First-principles data

DFT (r2SCAN) predicts that CuAu-ordered GaAs0.5P0.5 has a mean static permittivity of 12.3, a mean polar phonon of 43 meV and a mean phonon of 27 meV.
DFT (r2SCAN) gives orthorhombic-I HfO2 (space group Pbca) a mean static permittivity of 20.1, a mean polar phonon of 79 meV and a mean phonon of 46 meV. Experimentally, HfO2 (phase not stated) has a static permittivity of 25 (bulk value).
DFT (r2SCAN) gives Hf3ZrO8 (space group P1) a mean static permittivity of 21.9, a mean polar phonon of 77 meV and a mean phonon of 46 meV.
DFT (r2SCAN) predicts that wurtzite CdS (space group P63mc) has a mean static permittivity of 8.8, a mean polar phonon of 37 meV and a mean phonon of 22 meV. When it is measured, the static permittivity is 9.02 (300 K, for shear acoustic mode).
DFT (r2SCAN) gives cadmium telluride (space group P6_422) a mean static permittivity of 17.6, a mean polar phonon of 14 meV and a mean phonon of 12 meV. In the lab, CdTe (zincblende, F-43m) shows a static permittivity of 10.2 (300 K).
DFT (r2SCAN) predicts that LiNbO3-type ZnSnO3 (space group R3c) has a mean static permittivity of 15.2, a mean polar phonon of 63 meV and a mean phonon of 43 meV.
DFT (r2SCAN) predicts that trechmannite AgAsS2 has a mean static permittivity of 11.5, a mean polar phonon of 22 meV and a mean phonon of 21 meV.
DFT (r2SCAN) predicts that ordered Mg0.125Zn0.875O (space group Cm) has a mean static permittivity of 8.3, a mean polar phonon of 72 meV and a mean phonon of 41 meV.
DFT (r2SCAN) gives stannite copper zinc germanium sulfide (space group I-42m) a mean static permittivity of 10.5, a mean polar phonon of 36 meV and a mean phonon of 26 meV.
DFT (r2SCAN) gives xenotime-type scandium phosphate a mean static permittivity of 10.7, a mean polar phonon of 82 meV and a mean phonon of 63 meV.
DFT (r2SCAN) predicts that stannite-type Cu2ZnSiTe4 has a mean static permittivity of 12.7, a mean polar phonon of 26 meV and a mean phonon of 18 meV.
DFT (r2SCAN) gives CdIn2SiAs4 (space group I-42m) a mean static permittivity of 14.7, a mean polar phonon of 27 meV and a mean phonon of 21 meV.